Computed values

According to DFT (LDA), Ge3Sb2Se2Te4 [R3m] has an E_form of -0.09 eV/atom.